compound & symmetry & case & method & energy relative to the unstrained structure [meV/atom] & σ (uniaxial, tension positive) [GPa] \\
\hline
2H-LiTaS$_2$ & P6$_3$/mmc, hexagonal & -1.5% [1$\bar{1}$00] uniaxial strain, lateral dimensions fixed & PET-OMAD-S (machine-learned potential) & 2.139 & -2.982 \\